First-principles data

Mo3As2P in #155 by PET-OMAD-S (machine-learned potential) → Hill shear modulus 95.21 GPa, isotropic Young's modulus in the Voigt–Reuss–Hill (VRH) scheme 245.7 GPa, highest Γ-point phonon frequency of the simulation cell 352.1 cm⁻¹, ΔE_mix vs. P-6m2 MoP and P-6m2 MoAs 15.04 meV atom⁻¹, Poisson's ratio (Voigt–Reuss–Hill average) 0.290, longitudinal sound speed in the polycrystalline material 6.145 km/s
PdV2O6 in #2, on the lattice of CuV2O6 by r²SCAN (remark: without LO-TO splitting) → highest optical phonon frequency at Γ 930 cm⁻¹
Ti2MoS4Se2 in #187 by PBEsol+DMFT → computed electronic band gap 0.00 eV
TiCuIn in P63/mmc by mBEEF → mean atomic volume 16.4 Å³ per atom
ScMg3AlO6 in #160 by MACE-MPA-0 (machine-learned potential) (remark: without LO-TO splitting) → highest optical phonon frequency at Γ 680 cm⁻¹
Ti6Nb3NiPd2 in #65, +2.25% shear strain between [100] and [001] by HSE06 → density of states within about 0.4 eV of the Fermi energy 0.744 states/eV per atom, E(ε) − E(0) 1.683 meV atom⁻¹, stress in shear 1.477 GPa
ScAu4Zn3 in P4/mmm, on the lattice of TiAu4Zn3 by r²SCAN → mean nearest-neighbour distance 2.729 Å, mean distance d_avg of the 8 nearest atoms from the Sc site 2.794 Å
In4GaP4As in #119 by PBEsol → v_t (polycrystal) 2.622 km/s, Debye temperature Θ_D from the average sound velocity 298.5 K
Mg3ZnO4 in #25, at 16 GPa by PBEsol → computed minimum direct band gap 3.289 eV
Hf2Ta3VC6 in #164 by PBEsol → B_0 305 GPa
SnPb2SiO8 in #12 by LDA → mean atomic volume 11.5 Å³ per atom
CsGeF3 in #11 by r²SCAN → mean atomic volume 22.8 Å³ per atom
KSrSb in #129 by rVV10 → minimum optical phonon frequency ω_min at the Γ point (imaginary modes negative) 31.79 cm⁻¹
YNiSi in P4/nmm by r²SCAN → formation energy -0.82 eV per atom
LiHfIrGe in F-43m, +4.5% shear strain between [001] and [110] by B3PW91 → computed electronic band gap 2.08 eV
NaAgGa2Te4 in #82, -0.75% biaxial strain in the (001) plane by PET-OMat-S (machine-learned potential) → minimum optical phonon frequency ω_min at the Γ point (imaginary modes negative) 25.17 cm⁻¹